compound & space group & functional & density of states within about 0.2 eV of the Fermi energy [states/eV per atom] & Fermi-surface average of vF [10⁵ m/s] & orientationally averaged unscreened plasma frequency [eV] & directionally averaged resistivity–mean free path product [10⁻¹⁶ Ω m²] \\
\hline
La2AgCu & Amm2 & AM05 & 0.939 & 2.577 & 3.155 & 18.92 \\